DFT results

an extra K atom in amorphous HfSiO4, charge +1, mean over cells | RPA on r2SCAN's orbitals (remark: not checked against measurements; a learned potential made the glass; a lower path may be missing; from 1 of 3 cells) | barrier change versus r2SCAN for 10 Å migration from the most stable site -0.04 eV